Simulation summary

TiHf$_2$N (Cmmm), (110) slab / r2SCAN / surface energy γ 2.09 J/m²
D019 GaMn$_3$ (P6$_3$/mmc) / r2SCAN / bulk modulus B 85 GPa
Co2Pt3 (I4/mmm) / G0W0@r2SCAN / G0W0 quasiparticle lifetime of electrons 2 eV above the Fermi level 3.2 fs / inelastic mean free path of electrons at 2 eV from one-shot GW 3.1 nm / inelastic mean free path of electrons at 5 eV from one-shot GW 1.94 nm / G0W0 quasiparticle lifetime of holes 2 eV below the Fermi level 3.7 fs / hole IMFP at 2 eV (G0W0) 1.1 nm
ordered Ga$_{0.25}$Al$_{0.75}$N (Pm) / r2SCAN / BTE-calculated LTC along the a axis at 300 K using r2SCAN 123.17 W m⁻¹ K⁻¹ / phonon thermal conductivity along b at 300 K from r²SCAN Boltzmann transport calculations 174.52 W m⁻¹ K⁻¹ / κ$_L$,c(300 K) from DFT (r2SCAN) + phonon BTE 130.69 W m⁻¹ K⁻¹ / phonon MFP at 50% of cumulative κ$_L$ at 300 K from the Boltzmann transport equation with r2SCAN 518.2 nm / mean κ$_{lat}$ at 300 K with no phonon–isotope scattering (r2SCAN phonon BTE) 148.36 W m⁻¹ K⁻¹ / four-phonon scattering rate of heat-carrying phonons normalized to their total rate at 300 K (Boltzmann equation, r2SCAN functional) 1.9 %
K2NiF4-type RuBa$_2$O$_4$ (I4/mmm) / r2SCAN (remark: the magnetic order is undecided) / maximum local magnetic moment 1.14 μ_B / volume magnetization μ$_{0M}$ 0.22 T / absolute DOS spin polarization at E$_F$ 92 % / energy advantage of parallel spin alignment over the best alternative arrangement 2 meV per magnetic atom
SnPd$_2$Y (Pna2$_1$) / r2SCAN / D$_{calc}$ 8.49 g/cm³ / formation energy ΔE$_{cp}$ relative to the most competing phases 48 meV atom⁻¹ / energy of cohesion 4.75 eV per atom / Fermi-level density of states 0.30 per eV per atom
Na3GeTe3 (P21/c) / r2SCAN / calculated E$_g$ (direct) 1.66 eV
MnCd$_4$Te$_5$ (I$\bar{4}$) / Boltzmann equation in r2SCAN (remark: without scattering by spins) / lattice thermal conductivity anisotropy κ$_{max}$/κ$_{min}$ at 300 K (r2SCAN) 1.06 / lattice thermal conductivity along the least conductive direction at 300 K (r2SCAN) 4.73 W m⁻¹ K⁻¹ / average lattice thermal conductivity at 300 K from the Boltzmann transport equation with r2SCAN 4.94 W m⁻¹ K⁻¹
V$_3$BaO$_8$ (P2$_1$/m), (010) slab / r2SCAN / surface energy γ 0.64 J/m²
Hf2ZrO (Cc) / r2SCAN / Drude plasma frequency calculated with r2SCAN 2.10 eV / electrical resistivity of a square nanowire 8 nm wide at 300 K (r2SCAN) 52.3 μΩ-cm / r2SCAN electron-phonon resistivity at 77 K in the Ziman approximation 8.57 μΩ-cm / r2SCAN Drude scattering time τ at 300 K 20.5 fs / temperature coefficient of resistivity (TCR) due to electron-phonon scattering at 300 K, calculated with r2SCAN 0.369 % per K / r2SCAN electrical resistivity anisotropy ratio (max/min) 2.42
Sn$_3$Ca$_2$O$_8$ (C2/m) / r2SCAN / bulk modulus B 122 GPa
LiBaSb (P63/mmc), (11-24) surface / r2SCAN+rVV10 / surface energy γ 0.69 J/m²